At the HSE level, Cd1 Cu2 Sn1 Te4 in Ama2 shows a computed smallest direct gap of 0.452 eV.